First-principles data

## monoclinic ordered Mg$_{0.125}$Zn$_{0.125}$Cd$_{0.75}$S$_{0.375}$Se$_{0.625}$ in Cm, monoclinic
DFT-LDA results
E$_f$: -0.68 eV per atom